[DFT (r2SCAN)] monoclinic Cu₂ZnSnSe₃Te (space group Cm): volume = 24 Å³ per atom
[r2SCAN+D3(BJ)-ATM] monoclinic La₃NOSeS (space group Cm) (remark: doubtful: it includes the strain energy of another functional's geometry): formation energy = -2.7 eV per atom